First-principles data

At the r²SCAN level, monoclinic Ni7PdSi8 in Cm, monoclinic ((010) plane strained biaxially by +1%) shows a longest Ni bond length in the first coordination shell of 2.740 Å and a strain component in the direction normal to (010) of -1.507 %.

At the r²SCAN level, orthorhombic FeNi4Pt in Cmmm, orthorhombic ((100) plane strained biaxially by +1.5%) shows a longest Ni bond length in the first coordination shell of 2.626 Å and a strain component in the direction normal to (100) of -1.760 %.

At the r²SCAN level, monoclinic HfNiSi3 in P2/m, monoclinic ((100) plane strained biaxially by +1.6%) shows a longest Ni bond length in the first coordination shell of 2.234 Å and a strain component in the direction normal to (100) of -1.051 %.

At the r²SCAN level, orthorhombic NiOZr3 in Cmcm, orthorhombic (+1% uniaxial strain parallel to [100]) shows a longest Ni bond length in the first coordination shell of 2.665 Å and a ⟨ε_⊥⟩ of -0.282 %.